{"formula": "BaSb3", "sg": "P21/c", "case": "at 6 GPa", "xc": "r²SCAN", "volume per atom [Å³ per atom]": 29.9}
{"formula": "rhombohedral Ag₃NbSe₃Te", "sg": "R3m, rhombohedral", "xc": "GGA-PBEsol", "volume per atom [Å³ per atom]": 28.7}
{"formula": "rhombohedral Re₃PtS₄Te₄", "sg": "R3m, rhombohedral", "xc": "MACE-MPA-0 (machine-learned potential)", "volume per atom [Å³ per atom]": 23.2}
{"formula": "Hg3CdS2Se2", "sg": "Cmm2", "xc": "GGA-PBEsol", "volume per atom [Å³ per atom]": 27.0}